Simulation summary

PET-OMat-S (machine-learned potential) gives Fe1 Zn4 Zr5 [#123] a minimum optical phonon frequency ω$_{min}$ at the Γ point (imaginary modes negative) of 37.73 cm^-1.